DFT results

N on O's site next to N on O's site in rutile GeO2 in P42/mnm (charge -1, spin 1/2, about C1 symmetry, nucleus: Ge with 5 O at 1.89 to 1.90 Å and 1 N at 1.92 Å, 1.92 Å from the atom with the most spin) was studied in HSE06, where its CQ(⁷³Ge) equals -16.9 MHz, its η equals 0.59, its Voronoi spin population of the atom equals -0.006 electrons, its s-orbital spin population in the atom's PAW sphere equals -0.005 electrons, its atomic p spin population ρp (PAW sphere) equals -0.009 electrons and its atomic d spin population ρd (PAW sphere) equals 0.001 electrons.
Ge on Al's site next to Hf on Al's site in wurtzite AlN in P63mc (charge -1, spin 1/2, about Cs symmetry, nucleus: Ge with 3 N at 1.99 to 2.00 Å and 1 Hf at 2.59 Å, part of the defect, 2.59 Å from the atom with the most spin) was studied in r2SCAN on HSE06 geometries, where its CQ(⁷³Ge) equals 58.4 MHz and its Voronoi spin population of the atom equals 0.166 electrons.